Calculated properties

## cubic rubidium calcium hydride [Pm-3m, cubic]
DFT (r2SCAN) results
magnetic moment per atom: 0.00 μ_B/atom